Simulation summary

rev-vdW-DF2 run on bare Ir(111) substrate, ordered monolayer of the phosphonic acid C11H25O4P (R-PO(OH)2 → RPO3H* + ½ H2, R = 11-hydroxyundecyl), Γ = 4.49 molecules nm⁻², 2/cell (remark: this kind of calculation missed its lab check; such tilts were far too large) finished: mean tilt of the tails from the surface normal = 36 degrees
rev-vdW-DF2 run on uncoated RuAl(110) substrate, ordered monolayer of C6H6O (R-OH → RO* + ½ H2, R = phenyl), Γ = 3.19 molecules nm⁻², 2/cell (remark: this kind of calculation missed its lab check; r2SCAN+rVV10's magnetism here may be an artefact; such tilts were far too large; a ring has leant over, and binds through its carbons) finished: mean tilt of the tails from the surface normal = 47 degrees
rev-vdW-DF2 run on bare Ru(0001) substrate, ordered monolayer of the phosphonic acid C6H6F9O3P (R-PO(OH)2 → RPO3H* + ½ H2, R = 1H,1H,2H,2H-perfluorohexyl), Γ = 3.17 molecules nm⁻², 2/cell (remark: this kind of calculation missed its lab check; such tilts were far too large) finished: mean tilt of the tails from the surface normal = 49 degrees
rev-vdW-DF2 run on bare Au(111) substrate, ordered monolayer of the amine C12H27N (R-NH2 → RNH2*, R = dodecyl), Γ = 3.92 molecules nm⁻², 2/cell (remark: this kind of calculation missed its lab check; such tilts were far too large; without the herringbone reconstruction) finished: mean tilt of the tails from the surface normal = 49 degrees
rev-vdW-DF2 run on hydroxylated rutile SnO2(110), with 4.7 terminal OH and 4.7 bridging OH per nm², ordered monolayer of the aminosilane C14H16F17NSi (O-H* + R-SiMe2(NMe2) → O-SiMe2R* + HNMe2, R = 1H,1H,2H,2H-perfluorodecyl), Γ = 3.11 molecules nm⁻², 2/cell (remark: this kind of calculation missed its lab check; sensitive to the slab's thickness; such tilts were far too large) finished: mean tilt of the tails from the surface normal = 28.5 degrees
rev-vdW-DF2 run on hydroxylated α-Al2O3(1-102), with 4.1 terminal OH and 4.1 bridging OH per nm², ordered monolayer of the aminosilane C10H17NSi (O-H* + R-SiMe2(NMe2) → O-SiMe2R* + HNMe2, R = phenyl), 2.74 molecules per nm², 2 per cell (remark: this kind of calculation missed its lab check; such tilts were far too large) finished: mean tilt of the tails from the surface normal = 42.5 degrees
rev-vdW-DF2 run on 4H-SiC(0001):OH, with a 1:1 ratio of OH to top-layer Si atoms, ordered monolayer of the aminosilane C11H19NSi (O-H* + R-SiMe2(NMe2) → O-SiMe2R* + HNMe2, R = benzyl), Γ = 3.05 molecules nm⁻², 2/cell (remark: this kind of calculation missed its lab check; on the hexagonally stacked one of this polytype's two terraces; such tilts were far too large) finished: mean tilt of the tails from the surface normal = 2.5 degrees
rev-vdW-DF2 run on uncoated TiC(100) substrate, ordered monolayer of the amine C8H19N (R-NH2 → RNH2*, R = octyl), Γ = 4.29 molecules nm⁻², 2/cell (remark: this kind of calculation missed its lab check; such tilts were far too large) finished: mean tilt of the tails from the surface normal = 42.5 degrees